DFT results

At the HSE06 level, a neutral O monovacancy (site 3 of 3) in Sr₂MnGe₂O₇ melilite (relative to the pure elements, supercell of 48 atoms) shows a defect formation enthalpy ΔHf of 3.60 eV.
At the PBEsol level, the (100) surface of YSc2N3 (space group P4/nmm) (9.8 Å film) shows an ionization potential of 3.08 eV.